Formula & Space group & Case & Theory & Remark & Heat of formation [eV per atom] & measured \\
\hline
Au3Al2GaSe6 & Cm & - & PET-OMat-S (machine-learned potential) & - & -0.3 & - \\
wurtzite ZnTe & P63mc & - & GGA-PBE & - & -0.5 & ZnTe (zincblende, F-43m): formation enthalpy = -119.2 kJ/mol, or -0.6177 eV/atom (298 K) \\
PtCo10Fe3 & No. 156 & - & r²SCAN & doubtful: it includes the strain energy of another functional's geometry & 0.1 & - \\
CrHfN & No. 65 & - & MACE-MPA-0 (machine-learned potential) & - & -0.9 & - \\
rock-salt LuN & - & - & PBE+D3 & - & -2.0 & formation enthalpy = -72.2 kcal/mol (NaCl type) \\
SnGe4SSe4 & No. 12 & - & GGA-PBEsol & - & -0.3 & - \\
AgLuK2I6 & No. 225 & - & PET-OMat-S (machine-learned potential) & - & -1.2 & - \\
ZrHfSr2O6 & No. 87 & - & optB88-vdW & doubtful: it includes the strain energy of another functional's geometry & -3.9 & - \\
Pb7GeO8 & No. 8 & - & GGA-PBE & doubtful: it includes the strain energy of another functional's geometry & -1.0 & - \\
galena (PbS) & - & - & r²SCAN & - & -0.7 & formation enthalpy = -100.4 kJ/mol (298 K) \\
TaTiSi2 & No. 166 & - & GGA-PBE & doubtful: it includes the strain energy of another functional's geometry & -0.3 & - \\
NiBi2HfO6 & R3 & - & GGA-PBEsol & - & -1.7 & - \\
Lu2YLaO6 & No. 155 & - & GGA-PBE & - & -3.5 & - \\
Li7InO4 & No. 12 & - & SevenNet-0 (machine-learned potential) & - & -1.4 & - \\
AlGa2P3 & No. 8 & - & LDA & doubtful: it includes the strain energy of another functional's geometry & -0.5 & - \\
Zn3HgS4 & No. 8 & - & GGA-PBE & - & -0.6 & - \\
Sn3CGe2 & No. 8 & - & PET-MAD-S 1.6 (machine-learned potential) & - & 0.4 & - \\
ZrHfPb2O6 & No. 107 & - & r²SCAN & doubtful: it includes the strain energy of another functional's geometry & -2.8 & - \\
WS2 & - & freestanding sheet & GGA-PBE & - & -0.7 & - \\
Sn2N2S & No. 194 & - & r²SCAN & - & 0.1 & - \\
GaB3N2P2 & No. 187 & - & rev-vdW-DF2 & - & 0.1 & - \\
BiPb2NbO6 & P4/mmm & - & revPBE & doubtful: it includes the strain energy of another functional's geometry & -1.4 & - \\
WAsBr & No. 187 & - & LDA & doubtful: it includes the strain energy of another functional's geometry & 0.1 & - \\
Zr4HfC2N3 & No. 166 & - & SevenNet-0 (machine-learned potential) & - & -1.4 & - \\
Zn2MgO3 & No. 156 & - & RPBE & doubtful: it includes the strain energy of another functional's geometry & -1.7 & - \\
SnO & No. 31 & - & r2SCAN+rVV10 & doubtful: it includes the strain energy of another functional's geometry & -1.4 & SnO (P4/nmm): formation enthalpy = -68.4 kcal/mol (single crystal, 298 K) \\
SbGa4P3As2 & No. 160 & - & AM05 & - & -0.2 & - \\
Cu4Cr3NiO8 & C2/m & - & PBE+U & - & -1.4 & - \\
Zn2MgN2 & No. 164 & - & PET-OMAD-S (machine-learned potential) & - & -0.3 & - \\
W4TaN5 & No. 187 & - & GGA-PBE & doubtful: it includes the strain energy of another functional's geometry & -0.3 & - \\
Zr2ScKO6 & No. 25 & - & LDA & doubtful: it includes the strain energy of another functional's geometry & -3.3 & - \\
In2Pt & No. 225 & - & PET-MAD-S 1.6 (machine-learned potential) & - & -0.6 & - \\